First-principles data

compound; system; method; remark; high-frequency dielectric constant along a; ε∞ along b; c-axis electronic dielectric constant
rutile (001) TiO2/ZrO2 SL; unstressed stack of alternating 3- and 3-cation-plane slabs, Amm2 space group, ideal rutile coordinate system with b ≥ a; PBEsol on r²SCAN+rVV10 geometries; this method missed its lab check; 5.91; 5.91; 6.77
perovskite SrZrO3 with 4 Sr replaced by Ca in a supercell of 8 formula units; one stress-free SQS supercell, Pm symmetry, apc ≤ bpc ≤ cpc; PBEsol on r²SCAN+rVV10 geometries; this method missed its lab check; 4.64; 4.68; 4.72
TiO2 crystallized in the anatase phase; C2/m phase under +1% (101) epitaxial strain, crystallographic axes of ideal anatase; PBEsol on r²SCAN+rVV10 geometries; this method missed its lab check; 6.97; 6.77; 6.30
perovskite SrTiO3 with 1 Ti replaced by Zr in a supercell of 4 formula units; P4 phase in a (001) film epitaxially constrained to the SrVO3 lattice, referred to pseudocubic axes a ≤ b; PBEsol on r²SCAN+rVV10 geometries; "this method missed its lab check; for one orientation of the dopants"; 5.74; 5.74; 5.30
BaZrO3 (perovskite); (110)-oriented film under 0% biaxial strain, space group C2/m, pseudocubic setting with a ≤ b; LDA; "the same calculation in PBEsol on the r2SCAN+rVV10 structure missed its lab check; its symmetry isn't settled"; 4.91; 4.97; 4.91
perovskite CaTiO3 with 1 Y for Ti and 1 Nb for Ti in 8 formula units; lowest arrangement found, stress-free, space group P1, pseudocubic axes a ≤ b ≤ c; PBEsol; the same calculation in PBEsol on the r2SCAN+rVV10 structure missed its lab check; 5.63; 5.60; 5.44
Ruddlesden-Popper Sr3Ti2O7; (001) film at -2% biaxial strain, space group Ccce, the ideal Ruddlesden-Popper cell's axes a ≤ b; PBEsol; the same calculation in PBEsol on the r2SCAN+rVV10 structure missed its lab check; 5.59; 5.59; 5.21
rutile TiO2 with 6 Ge for Ti in 8 formula units; one quasi-random cell, stress-free, space group Imm2, the ideal rutile cell's axes a ≤ b; LDA; the same calculation in PBEsol on the r2SCAN+rVV10 structure missed its lab check; 4.96; 4.96; 5.52
anatase TiO2:In (2 In replacing Ti, 1 O vacancy, 16-formula-unit cell); most favorable arrangement found, cell and ions relaxed, space group Pm, axes referred to ideal anatase, a ≤ b; PBEsol; the same calculation in PBEsol on the r2SCAN+rVV10 structure missed its lab check; 6.40; 5.97; 5.84
BaTiO3 (perovskite); (111) film at 0% biaxial strain, space group Cm, pseudocubic axes a ≤ b ≤ c; PBEsol on r²SCAN+rVV10 geometries; "this method missed its lab check; functionals give different space groups"; 6.00; 5.90; 5.92
rutile (101) TiO2/GeO2 SL; fully relaxed P21/c cell, 1/1 cation-plane repeat, ideal rutile coordinate system; LDA; the same calculation in PBEsol on the r2SCAN+rVV10 structure missed its lab check; 5.89; 5.90; 6.68
anatase TiO2 supercell of 8 formula units with 1 O replaced by N and 1 H added interstitially; lowest in energy of the configurations sampled, Cm structure relaxed to zero stress, undistorted anatase axes a ≤ b; LDA; the same calculation in PBEsol on the r2SCAN+rVV10 structure missed its lab check; 7.03; 7.18; 6.34
CaTiO3 (perovskite); (001)-oriented film under +1% biaxial strain, space group P21, pseudocubic setting with a ≤ b; LDA; "the same calculation in PBEsol on the r2SCAN+rVV10 structure missed its lab check; its symmetry isn't settled"; 6.29; 6.31; 6.33
(Sc, W) co-doped rutile TiO2 with 2 Sc and 1 W on Ti sites in 8 formula units; zero-stress geometry, most favorable configuration found, SG Imm2, directions from the ideal rutile cell, a ≤ b; LDA; the same calculation in PBEsol on the r2SCAN+rVV10 structure missed its lab check; 6.46; 6.46; 7.37
rutile (100) TiO2/SnO2 SL; 2 and 1 cation planes in turn, stress-free, space group Pnn2, the ideal rutile cell's axes; PBEsol; "the same calculation in PBEsol on the r2SCAN+rVV10 structure missed its lab check; the rutile cell can't hold a distortion that may lower it"; 5.80; 5.95; 6.81
anatase TiO2:Al (2 Al replacing Ti, 1 O vacancy, 8-formula-unit cell); lowest arrangement found, (001) film at -2% biaxial strain, space group P-1, the ideal anatase cell's axes a ≤ b; PBEsol; "the same calculation in PBEsol on the r2SCAN+rVV10 structure missed its lab check; the anatase cell is partly reconstructed; functionals give different forms of the anatase cell; its symmetry isn't settled"; 5.58; 5.60; 5.63